DFT results

gaseous SiMe2(CF3)⁺, singlet, cation of: dimethyl(trifluoromethyl)silicon | ωB97X-D3(BJ) | smallest silicon–carbon internuclear separation (central atom to ligand): 1.811 Å | longest Si–C distance from the central atom to a ligand: 1.929 Å | smallest C–Si–C valence angle: 115 ° | θ_max(C–Si–C): 129 °
Ir [#225], tensile axis ∥ [111], all other σ_ij = 0 | DFT (r2SCAN) | deformation energy ΔE at 1% strain in tension: 2.9 meV atom⁻¹ | deformation energy ΔE at 2.5% strain in tension: 17.4 meV atom⁻¹ | deformation energy ΔE at 5% strain in tension: 64.6 meV atom⁻¹ | deformation energy ΔE at 7.5% strain in tension: 135.4 meV atom⁻¹
rock-salt TiC [#225], diffusion of interstitial F, path: the lowest for long-range travel | DFT (PBEsol) (remark: a rival form or path lies close; not checked against measurements) | migration barrier at a hydrostatic volumetric strain of -1.5%: 4.955 eV | migration barrier at a hydrostatic volumetric strain of +1.5%: 4.813 eV | E_m at -2% biaxial (001) in-plane strain, most favourable orientation: 4.795 eV | E_m at +2% biaxial (001) in-plane strain, most favourable orientation: 4.450 eV | migration energy at -1% strain under uniaxial stress along [100], most favorable orientation: 4.771 eV | migration energy at +1% strain under uniaxial stress along [100], most favorable orientation: 4.774 eV
polar orthorhombic (Pca21) HfO2 with Sc on 3.12% of the cation sites and F on 1.56% of the anion sites, zero stress, one Hf31ScO63F special quasirandom structure (SQS) | DFT (PBEsol) | average clamped static dielectric constant: 22.0 | static dielectric constant for E ∥ a (long axis), clamped cell: 19.7 | constant-strain static dielectric constant, b-axis component: 24.1 | clamped static relative permittivity along the polar axis c: 22.2
Al [Fm-3m], Mo-H pair (Mo on Al's site and interstitial H), 108-site supercell | DFT (r2SCAN) (remark: not checked against measurements; only an order of magnitude, with no vibrational entropy) | log₁₀ K_eq for the pairing reaction X + Y ⇌ XY at 100 °C (dilute limit, concentrations normalized per host atom): 3.5 | log₁₀ K_eq for the pairing reaction X + Y ⇌ XY at 400 °C (dilute limit, concentrations normalized per host atom): 2.3
gaseous NI2⁺, cation of: nitrogen diiodide | ωB97M-V//ωB97X-D3(BJ) (remark: a ground state's spin is unsure) | ground-state 2S + 1 value: 3
iron–bromine neutral-atom pair in isolation, most stable electronic state found within the spin-unrestricted approach | scalar-relativistic r2SCAN | total spin squared ⟨S²⟩ at an interatomic distance of 0.6 Å: 0.76 | total spin squared ⟨S²⟩ at an interatomic distance of 0.7 Å: 0.76 | total spin squared ⟨S²⟩ at an interatomic distance of 0.8 Å: 0.76 | total spin squared ⟨S²⟩ at an interatomic distance of 0.9 Å: 0.76 | total spin squared ⟨S²⟩ at an interatomic distance of 1 Å: 3.75 | total spin squared ⟨S²⟩ at an interatomic distance of 1.1 Å: 3.75
α-GaN, point defect Ga_N, spin state with total moment 2 μB for defect charge +2 and 3 μB for defect charge +1 | HISS + one-dimensional multiphonon theory with HSE06 coupling (remark: other routes probably dominate; depends on where the coupling is taken; such values missed their lab check badly, and real capture can be far faster) | electron trapping cross-section at 300 K, direct multiphonon mechanism, trap charge +2 before capture: 4.3e-23 cm²
free-standing (111) slab of monoclinic (P21/c) HfO2 with 5 cation layers, double-sided H2O adsorption, 4 per side per 49 Å² cell | r2SCAN on r2SCAN+rVV10 geometries (remark: not checked against measurements; sensitive to the arrangement of H) | absolute vacuum-level difference between the two surfaces: 0.00 eV
amorphous InGaZnO4 of low density (5.24 g/cm³), Ga atom (bonded to 5 O at 1.84 to 2.13 Å), defect-free, quenched sample 2 | LAK on r2SCAN geometries (remark: such values missed their lab check; a learned potential made the glass) | C_Q (e²qQ/h) of ⁷¹Ga: -19.6 MHz
Mo [Im-3m], free-standing 1.78 nm thick (110) film, 8 atomic layers, with 7.1 N atoms/nm² adsorbed in an ordered layer on the top face, 300 K, current along [001] | DFT (r2SCAN) (remark: not checked against measurements) | width-normalised ballistic conductance for a chemical potential shift of -0.2 eV: 21.1 G₀/nm | width-normalised ballistic conductance for a chemical potential shift of -0.1 eV: 20.6 G₀/nm | width-normalised ballistic conductance for a chemical potential shift of +0.1 eV: 19.4 G₀/nm | width-normalised ballistic conductance for a chemical potential shift of +0.2 eV: 20.5 G₀/nm
(0001)-oriented β-Si3N4 with 6.0 NH2 and 6.0 NH surface species per nm², band of the twist of CH2 bonded to two C (one mode per cell) at the reacting site after the step N-H* + Si(nPr)Cl3 → N-Si(nPr)Cl2* + HCl, A_cell = 1.5 nm² | rev-vdW-DF2 (remark: such values missed their lab check in r2SCAN+rVV10; the product may have lower forms) | harmonic normal-mode frequency: 1292 1/cm
insertion channel of the gas-phase GeH2 + SiH4 reaction leading to GeH3SiH3 | PW6B95-D3(BJ)//ωB97X-D3(BJ) | enthalpy of reaction at 298 K: -170.8 kJ/mol
gaseous N,N'-dimethylacetamidine (HMe-amd), N atom (bonded to H and 2 C), free molecule | r2SCAN on r2SCAN+rVV10 geometries | ground-state Bader charge of N: -1.28 e | Bader charge of N with the core hole (hole charge included): -1.28 e
trigonal Te [P3121], interstitial Ta | hybrid DFT (HSE06) (remark: an unsure finite-size correction; a lower state may be missing; spin-orbit coupling matters here, and is left out; less sure for a partly filled d or f shell; this method missed its lab check) | trap level E_t − E_v (2+/0): 0.45 eV | trap depth E_c − E_t (2+/0): 0.27 eV | trap level E_t − E_v (0/-): 0.51 eV | trap depth E_c − E_t (0/-): 0.21 eV
hexagonal La2O3 [#164], point defect N_O, charge 0, spin 1/2, on the O site with 6 La at a mean 2.73 Å, about D3d symmetry, nucleus: O with 4 La at 2.35 to 2.44 Å, 5.05 Å from the atom with the most spin, mean of 6 alike | hybrid DFT (HSE06) | isotropic hyperfine interaction with the oxygen-17 nucleus: -1.46 MHz | axial component of the ¹⁷O hyperfine tensor, (A∥ − A_iso)/2: -0.84 MHz | ¹⁷O quadrupole coupling constant: -0.51 MHz | η_EFG: 0.04 | site spin magnetisation (Voronoi-cell integration): 0.004 electrons | atomic p spin population ρ_p (PAW sphere): 0.004 electrons
Pbca HfO2 with 6.25% Y cation-site substitution, 1.56% compensating O-site vacancies and 3.12% uncompensated O-site vacancies, zero stress, one Hf30Y2O61 special quasirandom structure (SQS) | DFT (r2SCAN) (remark: not checked against measurements; an electronic state is unsure) | energy relative to the polar orthorhombic Pca2_1 phase: -3.8 meV per formula unit
gas-phase reaction AlH2Br → AlHBr + H | a collision-limit estimate on ωB97M-V//PBE0-D3(BJ) with Lindemann falloff (remark: not checked against measurements) | upper-limit log10 k (k in s⁻¹) at 300 °C with 100 Pa of N2 as bath gas: -19.8
bare W(110) surface, reaction Hf(NMe2)4 → C8H23HfN4* + H* (by C-H scission; Hf(NMe2)4 = tetrakis(dimethylamido)hafnium) at a full inhibitor layer of C6H6 (bound by C6H6 → C6H5* + ½ H2; 2.7 per nm²), slab cell with a surface area of 1.48 nm² | optB88-vdW//r2SCAN+rVV10 (remark: not checked against measurements) | apparent activation energy relative to the separated reactants: 0.48 eV | activation energy E_a referenced to the adsorbed state: 1.56 eV | change in transition-state energy on inhibition, inhibited minus uninhibited, most favourable site on each surface: 3.40 eV
BO* → B* + O* on Si-terminated TaSi2(10-12) | r2SCAN+rVV10//rev-vdW-DF2 (remark: the same calculation in rev-vdW-DF2 missed its lab check) | intrinsic activation energy of the surface step, from the adsorbed reactant: 0.79 eV
the reaction CH2CC* → CHCC* + H* on Al-terminated θ-CuAl2(001) | harmonic transition-state theory on rev-vdW-DF2 (remark: this method missed its lab check on barriers; the surface itself rearranges) | lg(k_fwd/s⁻¹) at 200 °C: -1.1 | lg(k_fwd/s⁻¹) at 300 °C: 1.5 | lg(k_fwd/s⁻¹) at 400 °C: 3.4 | log10 of the reverse rate constant in s⁻¹ at 300 °C, per site at unit coverages: 5.5
the gas-phase dissociation AlF2I → AlF2 + I | CCSD(T)//ωB97X-D3(BJ) (remark: not checked against measurements) | bond dissociation energy at 0 K: 3.45 eV
polar orthorhombic Pca2₁ HfO2 with a proton bound to O at the 180° domain wall on (010), DW type: tetragonal pattern conserved with no polar-layer offset, charge: +1, defect position in nonpolar parent cell: (0.25, 0.25, 0.25), site: 4-fold O, DW area per defect: 53 Å², DW motion: O stays in its cation tetrahedron | LDA on r2SCAN+rVV10 geometries (remark: not checked against measurements) | barrier to domain-wall motion in the defect-free reference, same wall area: 0.191 eV
SiBr4 adsorbed on a bare RuAl(110) slab, coverage 1.00 per nm², reacted: split into SiBr (on Ru), 2 × Br (on Al and Ru) and Br (on Ru), 3 Br-Si bonds opened | r2SCAN+rVV10 (remark: this method missed its lab check; other products may be lower) | adsorption energy of the reacted state relative to the gas-phase molecule (negative if exothermic): -5.27 eV
clean α-Al2O3(0001) surface, reaction Al(HCOO)3* + 3 H* (on O) → Al vacancy holding 3 H + Al(HCOO)3(g) at a top Al atom (originally bonded to 3 O), A = 1.37 nm² per surface cell | r2SCAN+rVV10 (remark: not checked against measurements) | desorption energy (E_des) of the etch product: 6.11 eV
low-cristobalite SiO2 (101) facet terminated by single silanols at 4.9/nm², C atom (bonded to 3 H and C; one of 8 alike) of intact adsorbed Hf(OiPr)4, at a coverage of 0.61/nm² | r2SCAN on r2SCAN+rVV10 geometries (remark: at best metastable, as a reacted form is lower) | ground-state Bader charge of C: -0.05 e | Bader charge of C with the core hole (hole charge included): -1.11 e | Bader electrons gained by the adsorbate upon core-hole creation (overestimates the charge transfer): 0.05 | range (max − min) of C 1s shifts over like atoms in the initial-state approximation: 0.22 eV
gas-phase reaction SnMe3(GeH3) → SnMe3 + GeH3 | ωB97M-V//PBE0-D3(BJ) | BDE_298: 265.8 kJ/mol | ΔG_r at 298 K and 1 bar: 218 kJ/mol | ΔG_r at 500 K and 1 bar: 184 kJ/mol | ΔG_r at 700 K and 1 bar: 151 kJ/mol
gaseous nPr, name: propyl radical | r2SCAN-D4//ωB97X-D3(BJ) (remark: this method's mean absolute error is over its lab check's limit; the ion is at best metastable) | AEA: -0.21 eV
Ti2InC [#194], r2SCAN-relaxed structure | r2SCAN with spin–orbit coupling + Boltzmann transport with a constant mean free path (remark: the same calculation in r2SCAN missed its lab check; the mean Hall coefficient's sign depends on the scattering that is assumed; so anisotropic that a polycrystal's value can lie far from the mean) | ordinary Hall effect (OHE) coefficient in a weak a-axis magnetic field at 295 K (negative for electrons): -1.69 ×10⁻¹⁰ m³/C | normal Hall coefficient at 295 K in a weak magnetic field parallel to c (negative for n-type conduction): 3.30 ×10⁻¹⁰ m³/C | ordinary Hall coefficient R_0 in the weak-field limit at 295 K, averaged over directions (negative for electron-like carriers): -0.025 ×10⁻¹⁰ m³/C
transition state in the aqueous cleavage of the Si-O bond of Si(OSiH3)2(CH3)-OSiH3 (a cluster model of a low-k organosilicate) by HCl, 3 further explicit waters, etchant at 1 mol/L, its parts already together, direct path with no adduct; at this point: Si-Cl forms, Si-O breaks and 2 H transfers | B3LYP-D4/C-PCM | internuclear distance of the scissile Si–O bond to the leaving group: 2.198 Å | imaginary-mode frequency ν_i (magnitude): 98 1/cm | length of the partially formed Si-Cl bond: 2.247 Å | angle θ between the incipient bond and the bond to the leaving group (LG): 177 °
aqueous cleavage of the Si-Si bond of SiH2(OH)-SiH2PH2 (a cluster model of phosphorus-doped silicon) by HF2⁻, extra explicit waters: 3, etchant: 1 M, mechanism: associative | ωB97M-V/SMD//B3LYP-D4 (remark: this method missed its lab check) | G(reactant complex) − G(separated reactants) at 25 °C: 20.7 kJ/mol | relative Gibbs free energy of TS1 (Si-F bond forming and 2 H transfers, 25 °C, separated reactants set to zero): 58.4 kJ/mol | Gibbs free energy of the first intermediate (adduct) relative to the separated reactants at 25 °C: 35.0 kJ/mol | Gibbs free energy of TS2 (Si–Si cleavage and H transfer) relative to the separated reactants at 25 °C: 66.8 kJ/mol | Gibbs energy of the 2nd intermediate with respect to the infinitely separated reactants at 25 °C (bond ruptured, new group attached to the centre): 50.6 kJ/mol | Gibbs free energy change from the separated reactants to the product complex at 25 °C: -108.1 kJ/mol
SbBr⁺ + F + 2e⁻ channel in electron ionization of gaseous SbFBr | PBE0-D3(BJ)//ωB97X-D3(BJ) (remark: not checked against measurements) | thermodynamic threshold energy at 0 K: 12.46 eV